crystal & system & method & remark & bond distance of the new F–Ga bond in the final state [Å] & bond distance of the new Mo–O bond in the final state [Å] \\
\hline
bare β-Ga2O3(010) & ligand transfer O* + MoF6 → O-MoF5* + F*, which hands F to a top Ga atom (originally bonded to 3 O), 1.37 nm² cell & r2SCAN+rVV10 & the surface is metastable, as it has a lower form & 1.74 & 1.85 \\